Simulation summary

Q: What does HISS give for a Ga vacancy decorated with 3 H atoms near the Al2SiO5/GaN(0001) interface (d = 3.5 Å into GaN, interface 1: Ga-polar GaN(0001)/Al2SiO5) (remark: one site in one model; not checked against measurements)?
A: The energy released on binding 3 free H atoms at constant charge 0 is 14.42 eV and the dissociation energy into 3 free H atoms, Fermi level at the CBM of GaN is 9.52 eV.